First-principles data

revPBE gives an atomically thin sheet of CuCoSeTe (remark: doubtful) a work function φ of 4.53 eV. DFT (PBEsol) gives ordered Ta0.5Nb0.5C in P4/mmm ((110) biaxial strain, ε = +2%) a near-Fermi-level density of states (DOS, window half-width ≈ 0.2 eV) of 0.344 states/eV per atom, an average vF of 8.415 10⁵ m/s, an energy relative to the unstrained structure of 20.59 meV per atom and a mean in-plane stress σ∥ (positive = tensile) of 14.28 GPa. PET-OMAD-S (machine-learned potential) predicts that YGaAlN3 in C2/m has a K0 of 163 GPa. DFT-LDA predicts that GaNO4 in I-4 (remark: without LO-TO splitting) has a top zone-centre optical mode of 936 cm⁻¹.